Simulation summary

Q: What does HISS give for a Si dangling bond (backed by two C and one N) near the interface of nitrided SiO2 on 4H-SiC(11-20) (0.6 Å into the 4H-SiC from interface 1, total charge 0, reaction: Si-H → bare Si + H on a nearby anion) (remark: one path at one site in one model; the same calculation in HSE06 missed its lab check)?
A: The E<sub>TS</sub> − E<sub>IS</sub> is 3.18 eV.

Task: estimate the HSE06 result for an As_2O≡Ga• centre near the interface of Al<sub>2</sub>O<sub>3</sub> on cation-terminated In<sub>0.5</sub>Ga<sub>0.5</sub>As(001) (0.5 Å into the In0.5Ga0.5As from interface 1, the upper cation-terminated (001) face of In0.5Ga0.5As against Al2O3, total charge 0, reaction: Ga• + H2 → Ga-H + H) (remark: one path at one site in one model; the released atom ends up bonded, not free; not checked against measurements).
Answer: E<sub>TS</sub> − E<sub>IS</sub> 0.93 eV